Computed values

LAK ΔSCF on r2SCAN geometries run on non-crystalline InGaZnO₄ formed by cooling at 3 kelvin per picosecond, Ga atom (with a share of the trapped electrons; neighbours O at 1.84, 1.86 and 1.92 Å; nearest metal In at 2.63 Å; 1.71 Å from the defect) at an O vacancy holding one H (charge -1; as H on metal; the missing O was bonded to 2 In, 1 Ga and 1 Zn; nearest metals Zn at 1.7 Å, Ga at 1.7 Å, In at 2.0 Å, In at 2.3 Å and Zn at 3.2 Å) (remark: not checked against measurements; a learned potential made the glass; it may ionize in a larger cell; metals trap two of the electrons, and in HSE06 such forms are almost never as stable as charge +1; without the cell's charged background, about 0.2 eV higher per unit of positive charge) finished: Ga 2p BE shift vs. mean Ga BE of the defect-free film = -0.56 eV
PBEsol ΔSCF on r2SCAN geometries run on beta-Ga2O3 [C2/m], Mg on Ga's site next to interstitial Ga, charge +2, on the Ga site with 4 O at 1.84 to 1.87 Å and the Ga site with 6 O at 1.94 to 2.07 Å, atom: Ga with 4 O at 1.76 to 1.89 Å and 1 Mg at 2.55 Å, part of the defect (remark: such values missed their lab check, which had only other elements) finished: Ga 2p core-level binding energy shift relative to the average over Ga sites in the perfect crystal = 1.28 eV